Formula	Symmetry	Case	Functional	Remark	Result
Hg₂Mg₂STe₃	Pm, #6	-	PET-OMat-S (machine-learned potential)	-	volume 32.8 Å³ per atom
CoRhTi₄	P4/mmm, #123	-	SevenNet-0 (machine-learned potential)	-	volume 15.0 Å³ per atom
CuPd₂Sn	P4/mmm, #123	neutral Pd_Sn, 32-atom cell	DFT (PBEsol)	-	density of states within about 0.4 eV of the Fermi level 0.339 states/eV per atom
AlSc₂Y	P4/mmm, #123	-	HISS	-	density of states within about 0.4 eV of the Fermi level 0.981 states/eV per atom
Ag₂InY₅	I4/mcm, #140	-	DFT (r2SCAN)	-	density of states within about 0.4 eV of the Fermi level 1.109 states/eV per atom
(100) GaRhRuTa surface	I4̄m2, #119	10.3 Å film	TM	-	work function 4.68 eV
(100) As₂Au₄Ba surface	C2/m, #12	8.0 Å film	DFT (PBEsol)	-	calculated band gap 0.00 eV
(100) AuPSr surface	Cmc2₁, #36	12.0 Å film	DFT (PBEsol)	-	surface energy 0.47 J/m²
(100) AuLaPtSi₂ surface	P4/nmm, #129	6.5 Å film	SCAN+rVV10	-	work function 4.16 eV
CuF₃ (copper(III) fluoride)	-	neutral v_F in a sheet, 32-atom cell	rMS-RPBEl	-	net spin moment of the cell 15 μB; largest spin moment on one atom 1.127 μB
SSc₅Se₄Si	C2/m, #12	-	MACE-MPA-0 (machine-learned potential)	-	shear modulus (Hill average) 47.25 GPa; Young's modulus (Hill average) 113.3 GPa; highest zone-centre vibration of the computed cell 341.2 cm⁻¹; energy of mixing from Sc5SiSe5 and Sc5SiS5 in the C2/m structure 3.485 meV/atom; Poisson's ratio (Hill average) 0.198; longitudinal speed of sound in a polycrystal 5.475 km/s
MoSe₂Te₆W₃	P3m1, #156	-	r2SCAN+rVV10	-	lattice constant a 3.480 Å; lattice constant c 28.00 Å
(112̄0) Na₂O₆TeZr surface	R3̄, #148	8.3 Å film	sX-LDA	-	electron affinity 4.33 eV
NbTe₈Zr₃	R3̄m, #166	Sb_Nb, 1 in 4	r2SCAN+D3(BJ)	-	density of states within about 0.4 eV of the Fermi level 0.396 states/eV per atom
(100) Ba₃Ge₂In₂ surface	Immm, #71	6.7 Å film	hybrid DFT (HSE06)	doubtful: it includes the strain energy of another functional's geometry	surface energy 0.69 J/m²
(010) AlAsGa₂Te₃ surface	Cm, #8	10.2 Å film	MS0	-	calculated band gap 0.89 eV
Zr8C5N3	R-3m	B substituting for C (site 2 of 3), 1 in 10	DFT (LDA)	-	density of states within about 0.4 eV of the Fermi level 0.240 states/eV per atom
(110) CaMgYZn surface	F4̄3m, #216	10.4 Å film	AM05	-	work function 2.48 eV
(001) Ag₆Mg₅Y surface	P2/m, #10	14.2 Å film	DFT (PBEsol)	-	work function 4.13 eV
Mn5Si3-type Si₃Zr₅	-	Cd_Si, 1 in 12	r2SCAN+rVV10	-	substitution energy 2.54 eV
Ti2MoMn3	P4/mmm	-	PET-OMat-S (machine-learned potential)	-	bulk modulus 192 GPa
Ni₄YZn₈	C2/m, #12	neutral Nᵢ, 26-atom cell	DFT (r2SCAN)	-	density of states within about 0.4 eV of the Fermi level 0.411 states/eV per atom
AuGaS₂	Cc, #9	Ge_Ga, 1 in 8	DFT (r2SCAN)	-	calculated gap between filled and empty levels 0.295 eV
(100) PSU surface	P4/nmm, #129	3.7 Å film	DFT (r2SCAN)	doubtful: it includes the strain energy of another functional's geometry	surface energy 0.82 J/m²
Al₇AsGaP₇	Cm, #8	neutral Hᵢ, 32-atom cell, from the pure elements	r2SCAN+D3(BJ)-ATM	-	formation energy 1.96 eV
Hf₃N₈Sc₅	R3̄m, #166	C_N (next to 2 Hf and 4 Sc), 1 in 16	r2SCAN+D3(BJ)-ATM	-	density of states within about 0.4 eV of the Fermi level 0.174 states/eV per atom
I₂Se₂Zr	C2/m, #12	2D form, 4 layers	HSE06+D3	-	calculated band gap 2.05 eV
FeNi₆Pd	P6̄m2, #187	-	hybrid DFT (HSE06)	doubtful: the run may have ended in a false, metastable or unconverged electronic or spin state	density of states within about 0.4 eV of the Fermi level 0.369 states/eV per atom; spin polarisation near the Fermi level -49.89 %
(100) LaMgRhSi₂ surface	I4̄m2, #119	6.2 Å film	DFT (r2SCAN)	-	density of states within about 0.2 eV of the Fermi level 0.572 states/eV per atom
(101) TiZn₃Zr₂ surface	P4/mmm, #123	12.2 Å film	hybrid DFT (HSE06)	-	density of states within about 0.2 eV of the Fermi level 0.658 states/eV per atom
N₆YZr₅	C2/m, #12	neutral v_Zr (site 3 of 3), 36-atom cell, from the pure elements	SG4	doubtful: it includes the strain energy of another functional's geometry	formation energy 3.92 eV
Ga₃RhY₂	-	film with its surfaces parallel to the (101̄0) planes, about 14 Å thick (on the ordered crystal's own axes), with In for the outermost Ga	hybrid DFT (HSE06)	-	work function 3.31 eV